Calculated properties

Formula; Space group; System; Functional; Remark; Result
Al2SiSe(110); I-42d; 10.1 Å thick film; r²SCAN+D3(BJ); -; ionization energy 5.31 eV
C15 NbCr2; -; Ta dopant on a Cr site (Ta_Cr), 1 in every 16 substituted; DFT (PBEsol); -; DOS within ~0.4 eV of E_F 1.057 states/eV per atom
chalcopyrite AgInS2; -; Co dopant on an In site (Co_In), 1 in every 8 substituted; mTASK; -; "net spin magnetic moment per cell 4 Bohr magnetons; maximum spin magnetic moment on a single atom 2.689 Bohr magnetons"
ScIr2Ga4; R-3m; (0001) surface, 6.9 Å film; vdW-DF-cx; -; work function Φ 4.23 eV
Zr2TiGa2; C2/m; Nb dopant on a Ti site (Nb_Ti), 1 in every 7 substituted; HSE12; -; DOS within ~0.4 eV of E_F 0.557 states/eV per atom
La12Y3Sc; P4/mmm; neutral Y antisite on the La site (Y_La) (site 3 of 5), relative to the pure elements, supercell of 32 atoms; DFT-LDA; doubtful: it includes the strain energy of another functional's geometry; defect formation enthalpy ΔH_f 0.14 eV
SrPdCuAsSb; P4/nmm; -; vdW-DF3-opt1; -; DOS within ~0.2 eV of E_F 0.410 states/eV per atom
BiSb5Se6Te3; Cm; -; MACE-MPA-0+D3(BJ) (machine-learned potential); -; heat of formation -0.25 eV atom⁻¹
FeB-type ZrGe(001); -; 13.4 Å thick film; TASK; -; DOS within ~0.2 eV of E_F 0.398 states/eV per atom
Sc5InAl2; I4/mcm; neutral In antisite on the Sc site (In_Sc) (12-fold site), simulation box of 32 atoms; r2SCAN meta-GGA; -; DOS within ~0.4 eV of E_F 0.907 states/eV per atom
Y2Pd2In(100); P4/mbm; 15.3 Å thick film; DFT (PBEsol); -; DOS within ~0.2 eV of E_F 0.614 states/eV per atom
ScNi2Ga; Fm-3m; -; HSE06 hybrid DFT; -; calculated bandgap energy 0.00 eV
Sr2Zn5Sn3; P4mm; -; DFT-LDA; -; DOS within ~0.4 eV of E_F 0.291 states/eV per atom
Pt2AgAuGa4; Pm; -; WC; doubtful: it includes the strain energy of another functional's geometry; heat of formation -0.38 eV atom⁻¹
Mg3IrCu2; P-3m1; neutral Mg vacancy (V_Mg) (next to 7 Cu, 1 Ir and 6 Mg), relative to the pure elements, supercell of 48 atoms; r²SCAN+rVV10+SOC; doubtful: it includes the strain energy of another functional's geometry; defect formation enthalpy ΔH_f 1.25 eV
BaSrSn4O6; Amm2; -; r2SCAN meta-GGA; -; mean atomic volume 19.8 Å3/atom